DFT results

Compound & Space group & Method & Result \\
\hline
TaNb & Cmmm & r2SCAN meta-GGA & CIE 1976 lightness 73; a* 4; CIELAB b* -4; chroma in the CIE L*a*b* colour space 6 \\
hexagonal Sc6RuP2 & P-62m, No. 189 & r2SCAN meta-GGA & Sc 3d contribution to N(EF) in states per eV per Sc atom 0.84; Ru 4d contribution to N(EF) in states per eV per Ru atom 0.55; P 3p contribution to N(EF) in states per eV per P atom 0.073 \\
monoclinic C13H13F3O3S & Cc, No. 9 & HSE06 hybrid DFT & calculated direct band gap 4.93 eV; calculated Eg (with SOC) 4.89 eV \\
orthorhombic Tl2AgMnCl5 & Cmc21, No. 36 & r2SCAN+U+rVV10 & total magnetic moment per atom 0.00 Bohr magnetons per atom \\
tetragonal Sc5Ir4Pd & P4/mmm, No. 123 & r2SCAN meta-GGA & elastic shear modulus 73.2 GPa; Young modulus 191 GPa; transverse contraction ratio 0.30; density 10.8 g cm⁻³; inverse volume compressibility 163 GPa; universal anisotropy index A^U 0.15 \\
Mg2PdCuGe2 & Ibam & r2SCAN meta-GGA & ΔHf -0.32 eV/atom \\
trigonal ZnMnCl6 & P-31m, No. 162 & r2SCAN+U+rVV10 & average atomic basin volume of zinc from Bader analysis 10.2 Å³; average atomic basin volume of manganese from Bader analysis 8.3 Å³; average atomic basin volume of chlorine from Bader analysis 28.2 Å³ \\
cubic Na8VP4 & Fd-3m, No. 227 & r2SCAN meta-GGA & Bader partial charge averaged over Na sites 0.80 e; Bader partial charge averaged over V sites 1.18 e; Bader partial charge averaged over P sites -1.89 e \\
rhombohedral Tl2CdSnCl6 & R-3, No. 148 & r2SCAN+rVV10 shifted to the HSE06 gap & direct optical absorption onset E_onset at 1 μm⁻¹ 3.66 eV; calculated E_onset − Eg 0.55 eV; direct optical absorption onset E_onset at 10 μm⁻¹ 3.67 eV; absorption coefficient at 589 nm from direct transitions 0.00 per μm; ideal solar cell efficiency for a 0.5 μm thick absorber with direct absorption only 0.6 % \\
La2Ru & C2/m & r2SCAN+rVV10 & density of states at the Fermi level 0.64 per eV per atom \\
Mg2Ag3In & C2/c & r2SCAN meta-GGA & ΔHf -0.12 eV/atom \\
tetragonal Na2TlInSe4 & I-4, No. 82 & r2SCAN+rVV10 & inverse volume compressibility 16.0 GPa \\
monoclinic Li5SbO4 & P21/m, No. 11 & r2SCAN meta-GGA & average atomic basin volume of lithium from Bader analysis 3.2 Å³; average atomic basin volume of antimony from Bader analysis 21.4 Å³; average atomic basin volume of oxygen from Bader analysis 18.5 Å³ \\
empressite (AgTe) & - & r2SCAN+rVV10 & me* 0.23 mₑ \\
monoclinic MgSc2NbN4 & P2/m, No. 10 & r2SCAN meta-GGA & C_abs/V of a small sphere in water (400–700 nm) 7.7 μm²/μm³; C_abs/V of a small sphere in water (700–1350 nm) 22 μm²/μm³ \\
kesterite Ag2ZnGeS4 & I-4 & r2SCAN + SOC & magnitude of the valence-band spin splitting 4 meV; valence-band spin-splitting strength αv 0.09 eV Å; spin splitting of the conduction band 0.00 meV \\
Ca2CeCl8 & C2/m & r2SCAN+rVV10 & conduction-band density-of-states effective mass 39 mₑ; effective conduction band density of states (300 K) 6e+21 cm⁻³; energy offset of the second conduction band from the first 0.10 eV; effective mass of holes 4.2 mₑ; density-of-states mass md* for holes 5.6 mₑ; effective DOS Nv (T = 300 K) 3.3e+20 cm⁻³ \\
ZrCoAl & P-62m & r2SCAN meta-GGA & (ρλ)_max (worst transport axis) 28.7 ×10⁻¹⁶ Ω m²; transport spin polarisation 6 % \\
NbW4Mo3 & Pmmm & r2SCAN meta-GGA & C_abs/V of a small sphere in water (400–700 nm) 10 μm²/μm³; C_abs/V of a small sphere in water (700–1350 nm) 4.3 μm²/μm³ \\
tetragonal FrPrSe4 & P4/nbm, No. 125 & r2SCAN+rVV10 & ΔHf -1.37 eV/atom \\
Cs3Rb2Br5 & C2/m & r2SCAN+rVV10 & conduction-band density-of-states effective mass 0.38 mₑ; effective conduction band density of states (300 K) 5.9e+18 cm⁻³; energy offset of the second conduction band from the first 1.05 eV; effective mass of holes 4.7 mₑ; density-of-states mass md* for holes 9.6 mₑ; effective DOS Nv (T = 300 K) 7.4e+20 cm⁻³ \\
monoclinic C7H9AuCl2N & C2/m, No. 12 & r2SCAN+rVV10 & energy above the hull (EAH) 175 meV per atom; E_coh 4.48 eV/atom; density 2.86 g cm⁻³; DFT+SOC formation energy -0.166 eV/atom \\
orthorhombic Sc2Cu2Si3 & Cmcm, No. 63 & r2SCAN meta-GGA & calculated VBM–CBM gap 0.00 eV \\
orthorhombic CsHgBr & Fmmm, No. 69 & r2SCAN + SOC & magnitude of the valence-band spin splitting 0.00 meV; valence-band spin-splitting strength αv 0.00 eV Å; spin splitting of the conduction band 0.00 meV; conduction-band spin-splitting coefficient α 0.00 eV Å \\
triclinic C36H34N2NiO6 & P-1, No. 2 & r2SCAN+rVV10 & C45 5.9 GPa; C46 -2.1 GPa; C56 -1.4 GPa \\
cubic Yb2Fe2O7 & Fd-3m, No. 227 & r2SCAN+U & atomic volume 11.1 Å³ per atom \\
rhombohedral Tm6ReO12 & R-3, No. 148 & r2SCAN shifted to the HSE06 gap & RI at 589 nm (polarization ⊥ c) 2.07; refractive index along the c axis at 589 nm 2.06 \\
orthorhombic ordered Na0.5Li0.5ScF4 & Cmmm, No. 65 & r2SCAN meta-GGA & atomic volume 12.6 Å³ per atom \\
Cs3TcH8 & I-42m & r2SCAN meta-GGA & C11 41.8 GPa; C12 8.8 GPa; C13 15.3 GPa; C33 33.1 GPa; C44 9.6 GPa; C66 3.9 GPa \\
2H-copper(I) chromite & - & r2SCAN+U & energy separation to the next valence band of the same spin 0.00 eV \\
hexagonal CeRh6Ge4 & P-6m2, No. 187 & r2SCAN meta-GGA & average atomic basin volume of cerium from Bader analysis 19.1 Å³; average atomic basin volume of rhodium from Bader analysis 16.6 Å³; average atomic basin volume of germanium from Bader analysis 13.2 Å³ \\
hexagonal CaFe6As4 & P-6m2, No. 187 & r2SCAN meta-GGA & Ca 3d contribution to N(EF) in states per eV per Ca atom 0.19; Fe 3d contribution to N(EF) in states per eV per Fe atom 0.67; As 4s contribution to N(EF) in states per eV per As atom 0.012; As 4p contribution to N(EF) in states per eV per As atom 0.16 \\